Simulation summary

HSE06 run on SiO2 on Si0.75Ge0.25(001) strained to Si, Si dangling bond (backed by two Si and one Ge, a model of the Pb1 centre) near the interface, 1.0 Å into the Si0.75Ge0.25 from interface 1, total charge 0, reaction: Si-H → bare Si + H on a nearby anion (remark: one path at one site in one model; this method missed its lab check) finished: forward barrier = 2.69 eV, reverse barrier = 0.27 eV, reaction energy (final less initial state) = 2.41 eV
RPBE run on threefold-coordinated Si atom with one dangling bond and three C neighbours, near the interface between SiO₂ and 4H-SiC(1-100), 0.2 Å into the 4H-SiC from interface 1, total charge 0, reaction: Si• + HF → Si-F + H (remark: one path at one site in one model; the released atom ends up bonded, not free; a higher saddle may be missing; not checked against measurements) finished: forward barrier = 0.90 eV